{"formula": "HfSnSe4", "sg": "C2/m", "xc": "rVV10", "lowest optical phonon frequency at Γ (imaginary shown as negative) [1/cm]": 29.09}
{"formula": "InGaAl4P2Sb4", "sg": "Cm, #8", "xc": "GGA-PBEsol", "lowest optical phonon frequency at Γ (imaginary shown as negative) [1/cm]": 49.12}
{"formula": "orthorhombic tridymite (SiO2)", "sg": "C2221", "case": "+1% biaxial strain in the (001) plane", "xc": "r²SCAN", "lowest optical phonon frequency at Γ (imaginary shown as negative) [1/cm]": 49.88}
{"formula": "Ba3OS2", "sg": "P-3m1, #164", "xc": "GGA-PBEsol", "lowest optical phonon frequency at Γ (imaginary shown as negative) [1/cm]": 55.08}